At the HSE06 level, epsilon-ZrH$_2$ (at the r2SCAN equilibrium geometry) shows a ballistic conductance per unit area across the (001) plane of 0.396 ×10¹⁵ S/m², a ballistic conductance per unit area across the (100) plane of 0.385 ×10¹⁵ S/m², a ballistic conductance per unit area across the (110) plane of 0.366 ×10¹⁵ S/m², a ballistic conductance per unit area across the (101) plane of 0.389 ×10¹⁵ S/m² and a ballistic conductance per unit area across the (111) plane of 0.382 ×10¹⁵ S/m².
At the GGA-PBEsol level, Pt5CdAs (P4/mmm) (r2SCAN structure) shows a ballistic conductance per unit area across the (001) plane of 0.486 ×10¹⁵ S/m², a ballistic conductance per unit area across the (100) plane of 0.483 ×10¹⁵ S/m², a ballistic conductance per unit area across the (110) plane of 0.486 ×10¹⁵ S/m², a ballistic conductance per unit area across the (101) plane of 0.503 ×10¹⁵ S/m² and a ballistic conductance per unit area across the (111) plane of 0.499 ×10¹⁵ S/m².
At the r²SCAN+SOC level, OsAl (Pm-3m) (r2SCAN structure) shows a ballistic conductance per unit area across the (001) plane of 1.20 ×10¹⁵ S/m², a ballistic conductance per unit area across the (110) plane of 1.24 ×10¹⁵ S/m² and a ballistic conductance per unit area across the (111) plane of 1.24 ×10¹⁵ S/m².
According to HSE06, pyrite-type SiP$_2$ (at the r2SCAN equilibrium geometry) has a ballistic conductance per unit area across the (001) plane of 0.117 ×10¹⁵ S/m², a ballistic conductance per unit area across the (110) plane of 0.123 ×10¹⁵ S/m² and a ballistic conductance per unit area across the (111) plane of 0.124 ×10¹⁵ S/m².
According to LAK, NiZnSb (F-43m) (remark: not checked against measurements) has a ballistic conductance per unit area across the (001) plane of 0.747 ×10¹⁵ S/m², a ballistic conductance per unit area across the (110) plane of 0.736 ×10¹⁵ S/m², a ballistic conductance per unit area across the (111) plane of 0.783 ×10¹⁵ S/m² and a mean ballistic G/A, averaged over all planes of 0.757 ×10¹⁵ S/m².
According to HSE06, orthorhombic CuTiSi (No. 62) (structure optimized with r2SCAN, axes chosen so that c > a > b) has a ballistic conductance per unit area across the (001) plane of 0.332 ×10¹⁵ S/m², a ballistic conductance per unit area across the (100) plane of 0.459 ×10¹⁵ S/m², a ballistic conductance per unit area across the (010) plane of 0.361 ×10¹⁵ S/m², a ballistic conductance per unit area across the (110) plane of 0.380 ×10¹⁵ S/m², a ballistic conductance per unit area across the (101) plane of 0.430 ×10¹⁵ S/m² and a ballistic conductance per unit area across the (011) plane of 0.356 ×10¹⁵ S/m².
At the r²SCAN level, orthorhombic PtMgSr (No. 62) (structure optimized with r2SCAN, axes chosen so that c > a > b) shows a ballistic conductance per unit area across the (001) plane of 0.297 ×10¹⁵ S/m², a ballistic conductance per unit area across the (100) plane of 0.286 ×10¹⁵ S/m², a ballistic conductance per unit area across the (010) plane of 0.340 ×10¹⁵ S/m², a ballistic conductance per unit area across the (110) plane of 0.355 ×10¹⁵ S/m², a ballistic conductance per unit area across the (101) plane of 0.287 ×10¹⁵ S/m² and a ballistic conductance per unit area across the (011) plane of 0.343 ×10¹⁵ S/m².
At the r²SCAN+SOC level, orthorhombic InPtSr (No. 62) (structure optimized with r2SCAN, axes chosen so that c > a > b) shows a ballistic conductance per unit area across the (111) plane of 0.430 ×10¹⁵ S/m².
According to GGA-PBEsol, hexagonal RuZr$_5$Sb$_3$ (No. 193) (at the r2SCAN equilibrium geometry) has a ballistic conductance per unit area across the (0001) plane of 0.478 ×10¹⁵ S/m², a ballistic conductance per unit area across the (10$\bar{1}$0) plane of 0.313 ×10¹⁵ S/m², a ballistic conductance per unit area across the (11$\bar{2}$0) plane of 0.316 ×10¹⁵ S/m² and a ballistic conductance per unit area across the (10$\bar{1}$1) plane of 0.433 ×10¹⁵ S/m².
At the r²SCAN+SOC level, orthorhombic NiScGe (No. 62) (structure optimized with r2SCAN, axes chosen so that c > a > b) shows a ballistic conductance per unit area across the (111) plane of 0.511 ×10¹⁵ S/m².
At the GGA-PBEsol level, Ni3Sn (P63/mmc) (r2SCAN structure) shows a ballistic conductance per unit area across the (0001) plane of 0.841 ×10¹⁵ S/m², a ballistic conductance per unit area across the (10$\bar{1}$0) plane of 0.438 ×10¹⁵ S/m², a ballistic conductance per unit area across the (11$\bar{2}$0) plane of 0.457 ×10¹⁵ S/m² and a ballistic conductance per unit area across the (10$\bar{1}$1) plane of 0.678 ×10¹⁵ S/m².
According to HSE06, tetragonal Ag$_2$CaGe$_2$ (No. 139) (at the r2SCAN equilibrium geometry) has a ballistic conductance per unit area across the (001) plane of 0.552 ×10¹⁵ S/m², a ballistic conductance per unit area across the (100) plane of 0.421 ×10¹⁵ S/m², a ballistic conductance per unit area across the (110) plane of 0.442 ×10¹⁵ S/m², a ballistic conductance per unit area across the (101) plane of 0.450 ×10¹⁵ S/m² and a ballistic conductance per unit area across the (111) plane of 0.446 ×10¹⁵ S/m².
According to r²SCAN, orthorhombic NiTaB$_2$ (No. 62) (structure optimized with r2SCAN, axes chosen so that c > a > b) has a ballistic conductance per unit area across the (001) plane of 0.190 ×10¹⁵ S/m², a ballistic conductance per unit area across the (100) plane of 0.441 ×10¹⁵ S/m², a ballistic conductance per unit area across the (010) plane of 0.365 ×10¹⁵ S/m², a ballistic conductance per unit area across the (110) plane of 0.357 ×10¹⁵ S/m², a ballistic conductance per unit area across the (101) plane of 0.376 ×10¹⁵ S/m² and a ballistic conductance per unit area across the (011) plane of 0.348 ×10¹⁵ S/m².
According to HSE06, hexagonal Ni$_{12}$Zr$_2$P$_7$ (No. 174) (at the r2SCAN equilibrium geometry) has a ballistic conductance per unit area across the (0001) plane of 0.273 ×10¹⁵ S/m², a ballistic conductance per unit area across the (10$\bar{1}$0) plane of 0.149 ×10¹⁵ S/m², a ballistic conductance per unit area across the (11$\bar{2}$0) plane of 0.148 ×10¹⁵ S/m² and a ballistic conductance per unit area across the (10$\bar{1}$1) plane of 0.260 ×10¹⁵ S/m².
At the r²SCAN+SOC level, orthorhombic ReYB$_4$ (No. 55) (geometry optimized at the r²SCAN level, axis convention c < a < b) shows a ballistic conductance per unit area across the (111) plane of 0.261 ×10¹⁵ S/m².
At the LAK level, tetragonal CoLaGe$_3$ (No. 107) (at the r2SCAN equilibrium geometry) shows a ballistic conductance per unit area across the (001) plane of 0.374 ×10¹⁵ S/m², a ballistic conductance per unit area across the (100) plane of 0.333 ×10¹⁵ S/m², a ballistic conductance per unit area across the (110) plane of 0.336 ×10¹⁵ S/m², a ballistic conductance per unit area across the (101) plane of 0.357 ×10¹⁵ S/m² and a ballistic conductance per unit area across the (111) plane of 0.345 ×10¹⁵ S/m².
At the r²SCAN level, orthorhombic SnNiSc (No. 62) (structure optimized with r2SCAN, axes chosen so that c > a > b) shows a ballistic conductance per unit area across the (001) plane of 0.318 ×10¹⁵ S/m², a ballistic conductance per unit area across the (100) plane of 0.422 ×10¹⁵ S/m², a ballistic conductance per unit area across the (010) plane of 0.509 ×10¹⁵ S/m², a ballistic conductance per unit area across the (110) plane of 0.481 ×10¹⁵ S/m², a ballistic conductance per unit area across the (101) plane of 0.390 ×10¹⁵ S/m² and a ballistic conductance per unit area across the (011) plane of 0.472 ×10¹⁵ S/m².
At the HSE06 level, B2 IrSc (at the r2SCAN equilibrium geometry) shows a ballistic conductance per unit area across the (001) plane of 0.170 ×10¹⁵ S/m², a ballistic conductance per unit area across the (110) plane of 0.181 ×10¹⁵ S/m² and a ballistic conductance per unit area across the (111) plane of 0.178 ×10¹⁵ S/m².
According to r²SCAN, cubic GaAuLi$_2$ (No. 216) (at the r2SCAN equilibrium geometry) has a ballistic conductance per unit area across the (001) plane of 0.849 ×10¹⁵ S/m², a ballistic conductance per unit area across the (110) plane of 0.825 ×10¹⁵ S/m² and a ballistic conductance per unit area across the (111) plane of 0.839 ×10¹⁵ S/m².
According to LAK, orthorhombic RhTaSi (No. 62) (structure optimized with r2SCAN, axes chosen so that c > a > b) has a ballistic conductance per unit area across the (111) plane of 0.147 ×10¹⁵ S/m².
According to LAK, tetragonal AlCuPt$_2$ (No. 123) (at the r2SCAN equilibrium geometry) has a ballistic conductance per unit area across the (001) plane of 0.433 ×10¹⁵ S/m², a ballistic conductance per unit area across the (100) plane of 0.343 ×10¹⁵ S/m², a ballistic conductance per unit area across the (110) plane of 0.333 ×10¹⁵ S/m², a ballistic conductance per unit area across the (101) plane of 0.408 ×10¹⁵ S/m² and a ballistic conductance per unit area across the (111) plane of 0.385 ×10¹⁵ S/m².
At the r²SCAN level, Li2Rh3B2 (Pbam) (r2SCAN structure, axes c < a < b) shows a ballistic conductance per unit area across the (001) plane of 0.389 ×10¹⁵ S/m², a ballistic conductance per unit area across the (100) plane of 0.323 ×10¹⁵ S/m², a ballistic conductance per unit area across the (010) plane of 0.287 ×10¹⁵ S/m², a ballistic conductance per unit area across the (110) plane of 0.309 ×10¹⁵ S/m², a ballistic conductance per unit area across the (101) plane of 0.368 ×10¹⁵ S/m² and a ballistic conductance per unit area across the (011) plane of 0.375 ×10¹⁵ S/m².
At the r²SCAN+SOC level, orthorhombic PbZn$_5$La$_2$ (No. 63) (r²SCAN meta-GGA geometry, axes labelled b, c, a from longest to shortest) shows a ballistic conductance per unit area across the (001) plane of 0.235 ×10¹⁵ S/m², a ballistic conductance per unit area across the (100) plane of 0.380 ×10¹⁵ S/m², a ballistic conductance per unit area across the (010) plane of 0.178 ×10¹⁵ S/m², a ballistic conductance per unit area across the (110) plane of 0.370 ×10¹⁵ S/m², a ballistic conductance per unit area across the (101) plane of 0.357 ×10¹⁵ S/m² and a ballistic conductance per unit area across the (011) plane of 0.227 ×10¹⁵ S/m².
According to r²SCAN, Cu2HfIn (Fm-3m) (r2SCAN structure) has a ballistic conductance per unit area across the (001) plane of 0.559 ×10¹⁵ S/m², a ballistic conductance per unit area across the (110) plane of 0.592 ×10¹⁵ S/m² and a ballistic conductance per unit area across the (111) plane of 0.632 ×10¹⁵ S/m².
At the HSE06 level, D022 TiAl$_3$ (at the r2SCAN equilibrium geometry) shows a ballistic conductance per unit area across the (001) plane of 0.495 ×10¹⁵ S/m², a ballistic conductance per unit area across the (100) plane of 0.546 ×10¹⁵ S/m², a ballistic conductance per unit area across the (110) plane of 0.494 ×10¹⁵ S/m², a ballistic conductance per unit area across the (101) plane of 0.541 ×10¹⁵ S/m² and a ballistic conductance per unit area across the (111) plane of 0.502 ×10¹⁵ S/m².
According to LAK, orthorhombic CdSrGe (No. 62) (structure optimized with r2SCAN, axes chosen so that c > a > b) (remark: its Fermi surface is small, so slight doping could change this greatly) has a ballistic conductance per unit area across the (111) plane of 0.0303 ×10¹⁵ S/m².
According to HSE06, NbRh3 (P63/mmc) (remark: not checked against measurements) has a ballistic conductance per unit area across the (0001) plane of 0.799 ×10¹⁵ S/m², a ballistic conductance per unit area across the (10$\bar{1}$0) plane of 0.705 ×10¹⁵ S/m², a ballistic conductance per unit area across the (11$\bar{2}$0) plane of 0.701 ×10¹⁵ S/m², a ballistic conductance per unit area across the (10$\bar{1}$1) plane of 0.839 ×10¹⁵ S/m² and a mean ballistic G/A, averaged over all planes of 0.787 ×10¹⁵ S/m².
According to LAK, orthorhombic IrTiGe (No. 62) (structure optimized with r2SCAN, axes chosen so that c > a > b) has a ballistic conductance per unit area across the (111) plane of 0.419 ×10¹⁵ S/m².
At the LAK level, C54 TiGe2 (Fddd) (with a the shortest axis and c the longest) (remark: not checked against measurements) shows a ballistic conductance per unit area across the (111) plane of 0.545 ×10¹⁵ S/m² and a mean ballistic G/A, averaged over all planes of 0.532 ×10¹⁵ S/m².
At the GGA-PBEsol level, cementite-type Pd$_3$Si (geometry optimized at the r²SCAN level, axis convention c < a < b) shows a ballistic conductance per unit area across the (111) plane of 0.243 ×10¹⁵ S/m².
At the r²SCAN level, orthorhombic SnIrY (No. 62) (structure optimized with r2SCAN, axes chosen so that c > a > b) shows a ballistic conductance per unit area across the (001) plane of 0.292 ×10¹⁵ S/m², a ballistic conductance per unit area across the (100) plane of 0.488 ×10¹⁵ S/m², a ballistic conductance per unit area across the (010) plane of 0.442 ×10¹⁵ S/m², a ballistic conductance per unit area across the (110) plane of 0.480 ×10¹⁵ S/m², a ballistic conductance per unit area across the (101) plane of 0.445 ×10¹⁵ S/m² and a ballistic conductance per unit area across the (011) plane of 0.414 ×10¹⁵ S/m².
At the GGA-PBEsol level, orthorhombic RhScSi (No. 62) (structure optimized with r2SCAN, axes chosen so that c > a > b) shows a ballistic conductance per unit area across the (111) plane of 0.334 ×10¹⁵ S/m².